First-principles data

gaseous Ca(allyl)⁺, singlet, cation of: (allyl)calcium by ωB97X-D3(BJ) → Hirshfeld atomic charge of Ca 1.16 e, Hirshfeld charge on the C3H5 (allyl) ligand -0.16 e
gaseous CaH, name: calcium monohydride by ωB97X-D3(BJ) → Hirshfeld atomic charge of Ca 0.34 e, Hirshfeld atomic charge of H -0.34 e, integrated spin density on the Ca atom (Hirshfeld partitioning) 0.94, integrated spin density on the H atom (Hirshfeld partitioning) 0.06
gaseous CaBr2⁺, doublet, cation of: calcium dibromide by ωB97X-D3(BJ) → Hirshfeld atomic charge of Ca 1.09 e, partial charge per Br atom (Hirshfeld) -0.04 e, integrated spin density on the Ca atom (Hirshfeld partitioning) 0.01, integrated spin density on each Br atom (Hirshfeld partitioning) 0.49
gaseous Ca(allyl)2, name: bis(allyl)calcium by ωB97X-D3(BJ) → Hirshfeld atomic charge of Ca 0.65 e, Hirshfeld charge on each allyl ligand -0.32 e